DFT results

- bare β-Si3N4(0001), F atom (bonded to Si of the surface; one of 2 alike) of reacted CHF3 (split into CHF (on N) and 2 × F (on Si)), coverage 0.67 per nm²: r²SCAN+rVV10 (remark: the surface is metastable, as it has a lower form; other products may be lower) r(F_ads–Si_surf) 1.59 Å, vertical position with respect to the top non-H surface atom prior to adsorption 1.1 Å
- fluorinated w-ZnO(10-10), 11.9 F nm⁻², surface F atom (bonded to Si of the adsorbate; 0.1 Å above the adsorbate-free surface's top heavy atom) beside reacted SiH2I2 (split into FH2ISi (with F from the slab, with no bond to the surface) and I (on Zn)), θ = 0.75 nm⁻²: r²SCAN+rVV10 (remark: the surface is metastable, as it has a lower form; other products may be lower) length of the F-Si bond to the adsorbed species 1.63 Å
- Si2N2O (disilicon dinitride oxide) in Cmc2_1, F–P defect pair (F_O–P_Si), charge state -2, C1 symmetry: HSE06 at r²SCAN's lattice F–Si bond length at the defect 1.575 Å
- F/Si(100)-(2×1) (1 ML, one F per dimer atom), surface F atom (bonded to Si, and to Ti of the adsorbate; 0.1 Å above the adsorbate-free surface's top heavy atom) beside intact adsorbed Ti(NMe2)4, θ = 0.85 nm⁻²: r²SCAN+rVV10 (remark: partly dissociated, with a bond stretched by over 18%; at best metastable, as a reacted form is lower) interatomic distance between bonded F and Si atoms 1.88 Å, length of the F-Ti bond to the adsorbed species 2.18 Å